With r2SCAN+U shifted to the HSE06 gap, we obtain for MgV2O2(PO4)2 (space group P1) an index of refraction at 25° to the b-axis for a wavelength of 589 nm of 1.85, a real part of the refractive index at 589 nm with the electric field 31° off the a axis of 1.91 and a n(589 nm) at 4° from c of 2.20.
Calculations on Rb2GaBS4 (space group Fddd) with r2SCAN+rVV10 shifted to the HSE06 gap yield an index of refraction for a-polarized light (589 nm) of 2.13, an index of refraction along b at a wavelength of 589 nm of 1.95 and a RI at 589 nm (along c) of 1.96.
With r2SCAN+rVV10 shifted to the HSE06 gap, we obtain for C12H17Cl2N2O3Re (space group P1) a n(589 nm) at 22° from c of 1.72, a real part of the refractive index at 589 nm with the electric field 29° off the a axis of 1.79 and an index of refraction at 50° to the b-axis for a wavelength of 589 nm of 1.80.
With r2SCAN+rVV10 shifted to the HSE06 gap, we obtain for Cs6H4S (space group Cmcm) an index of refraction for a-polarized light (589 nm) of 1.87, an index of refraction along b at a wavelength of 589 nm of 1.87 and a RI at 589 nm (along c) of 1.86.
Calculations on NaLiScCl5 (space group C2/c) with r2SCAN+rVV10 shifted to the HSE06 gap yield a n(589 nm) at 5° from c of 1.74, an index of refraction along b at a wavelength of 589 nm of 1.75 and a 589 nm index of refraction with vibration direction approximately normal to (100) of 1.76.
With r2SCAN shifted to the HSE06 gap, we obtain for Sr2PaVS6 (space group P2_1/c) a n(589 nm) at 4° from c of 2.44, a 589 nm index of refraction with vibration direction approximately normal to (100) of 2.68 and an index of refraction along b at a wavelength of 589 nm of 2.72.
With r2SCAN shifted to the HSE06 gap, we obtain for Ra2Cu2NpS5 (space group C2/m) a 589 nm index of refraction with vibration direction approximately normal to (100) of 2.61, a n(589 nm) at 10° from c of 3.13 and an index of refraction along b at a wavelength of 589 nm of 3.20.
With r2SCAN shifted to the HSE06 gap, we obtain for Rb4PtO4 (space group C2/m) a real part of the refractive index at 589 nm with the electric field 30° off the a axis of 1.56, a n(589 nm) at 53° from c of 1.96 and an index of refraction at 27° to the b-axis for a wavelength of 589 nm of 2.24.
With r2SCAN+rVV10 shifted to the HSE06 gap, we obtain for C17H15CdNO6 (space group C2/c) a n(589 nm, E ⊥ ab) of 1.56, an index of refraction for a-polarized light (589 nm) of 1.87 and an index of refraction along b at a wavelength of 589 nm of 1.99.
With r2SCAN shifted to the HSE06 gap, we obtain for Cs2RaNb2O7 (space group C2/m) a 589 nm index of refraction with vibration direction approximately normal to (100) of 2.03, an index of refraction along b at a wavelength of 589 nm of 2.10 and a n(589 nm) at 9° from c of 2.16.
Calculations on Zr2RuPdBi2 (space group I-42d) with r2SCAN shifted to the HSE06 gap yield a RI at 589 nm (polarization ⊥ c) of 5.80 and a RI at 589 nm (along c) of 5.86.
Calculations on SnGe2As4 (space group P-42m) with r2SCAN+rVV10 shifted to the HSE06 gap yield a RI at 589 nm (polarization ⊥ c) of 4.79 and a RI at 589 nm (along c) of 4.84.
With r2SCAN+U shifted to the HSE06 gap, we obtain for K3CeV2O8 (space group P-3m1) a RI at 589 nm (polarization ⊥ c) of 1.80 and a RI at 589 nm (along c) of 1.87.
Calculations on CsGdMo2O8 (space group P2/c) with r2SCAN shifted to the HSE06 gap yield a n(589 nm) at 10° from c of 1.99, a real part of the refractive index at 589 nm with the electric field 13° off the a axis of 2.02 and an index of refraction along b at a wavelength of 589 nm of 2.02.
Calculations on C14H14O6 (space group P-1) with r2SCAN+rVV10 shifted to the HSE06 gap yield an index of refraction at 43° to the b-axis for a wavelength of 589 nm of 1.59, a real part of the refractive index at 589 nm with the electric field 42° off the a axis of 1.90 and a n(589 nm) at 45° from c of 2.22.
With r2SCAN shifted to the HSE06 gap, we obtain for MgRu2O6 (space group P4_2/mnm) a RI at 589 nm (polarization ⊥ c) of 3.34 and a RI at 589 nm (along c) of 4.81.